adsorbed MoO2Br2 on Mo(110) with preadsorbed Zn at 14.3 atoms/nm² (1.12 nm² cell) was studied in r2SCAN+rVV10//rev-vdW-DF2 (remark: the same calculation in rev-vdW-DF2 missed its lab check on clean surfaces; it may split as it lands), where its weakening of adsorption relative to the clean surface (positive if weaker) equals 4.22 eV.
atomic O adsorbed on Ru(0001) precovered with 1.3 (EtCp) per nm² (1.59 nm² cell) was studied in r2SCAN+rVV10//rev-vdW-DF2 (remark: the same calculation in rev-vdW-DF2 missed its lab check on clean surfaces; the clean surface's cell may differ in width), where its weakening of adsorption relative to the clean surface (positive if weaker) equals -0.05 eV.